Calculated properties

[PBE+D3(BJ)] orthorhombic As2Ga4NP [Pmm2]: atomic volume = 21 Å³ per atom